Simulation summary

Calculations on the (001) facet of cubic copper diselenide (6.1-Å-thick slab) with DFT-LDA (remark: doubtful: it includes the strain energy of another functional's geometry) yield a γ$_{surf}$ of 0.39 J/m2.
With PET-OMat-S (machine-learned potential), we obtain for the (10-10) surface of Ta2NbN3 [P-62m] (18.0 Å film) a γ$_{surf}$ of 2.81 J/m2.